First-principles data

Compound & Case & Theory & Remark & Tensile surface stress along the 5.08 Å in-plane lattice vector (compression negative) [N/m] & Transverse surface stress (90° to the 5.08 Å cell axis, tensile > 0) [N/m] & Surface shear stress magnitude along the 5.08 Å cell vector [N/m] \\
\hline
a free-standing (110) film of 8 cation layers cut from polar orthorhombic (Pca21) ZrO2 & polar axis c, 1×2 cell, bare & r2SCAN+rVV10 & not checked against measurements & -2.31 & 0.76 & 0.00 \\